Ge3Si3N8 [C2] by LDA → lowest zone-center optical phonon frequency (negative if imaginary) 181.6 cm-1
TaNbSe5 [I4mm] by PET-OMat-S (machine-learned potential) → V/N 40.6 A^3/atom
monoclinic ordered W0.25Mo0.75S1.25Se0.75 [Cm] by PBE+D3(BJ) → minimum first-shell coordination distance d_min of S 2.398 Å, largest S–ligand distance in the first coordination shell 2.414 Å
B1 scandium nitride by LAK → Voigt-Reuss-Hill Poisson ratio ν_VRH 0.195, aggregate compressional wave velocity VP 10.38 km/s, transverse sound velocity vt of the polycrystalline aggregate 6.388 km/s, Debye temperature from elastic constants 926.5 K [observed: Debye temperature = 721 K]
monoclinic ScYN2 [C2/m], on the lattice of ScInN2 by PBEsol → ⟨dNN⟩ 2.222 Å, mean distance d_avg of the 6 nearest atoms from the Y site 2.321 Å
rhombohedral Hf4ZrCN4 [R3m] by PBE → theoretical band gap 0.00 eV
trigonal ordered BeCdSe1.5Te0.5 [P3m1] by PBEsol → harmonic mean of the directional hole effective masses 0.308 m₀, polycrystalline shear modulus in the Voigt-Reuss-Hill approximation 22.07 GPa, E_VRH 58.62 GPa, second-order elastic constant C11 80.93 GPa, second-order elastic constant C12 38.85 GPa
tetragonal ordered SrTi0.5Zr0.5O3 [I4/m] by PBEsol → E_f -3.31 eV/atom
marcasite-type ruthenium diarsenide [Pnnm] by PBEsol (remark: without LO-TO splitting) → ω_max(Γ) 305 cm-1
monoclinic Ru3AuAlB7 [Pm] by PET-OMat-S (machine-learned potential) → V/N 10.4 A^3/atom
Zn3CoBr8, freestanding sheet by revTPSS → magnetic moment 0.25 μB/atom
trigonal SrMg2As2 [P-3m1] by PBE → V/N 25.5 A^3/atom
cubic AgCu2Sn [F-43m] by SevenNet-0 (machine-learned potential) → second-order elastic constant C11 78.45 GPa, second-order elastic constant C12 112.7 GPa, second-order elastic constant C44 3.97 GPa
hexagonal ScMg2Se3F [P-6m2] by GW (G₀W₀@PBE) → theoretical smallest direct gap 3.151 eV
monoclinic Cd5ZnSSe5 [Pm], +2.4% uniaxial strain along [010] by RPBE → theoretical band gap 0.68 eV
monoclinic Ru2Al9 [P21/c], at 6 GPa by PBE → density of states within about 0.4 eV of the Fermi energy 0.371 states/eV per atom